r2SCAN run on In3Pd2Zr3 in P-62m, #189 finished: real part ε_1 of the complex permittivity for 633 nm light = -0.03, ε_2 at 633 nm = 22
r2SCAN run on SnInAu in F-43m, #216 finished: real part ε_1 of the complex permittivity for 633 nm light = -21, ε_2 at 633 nm = 39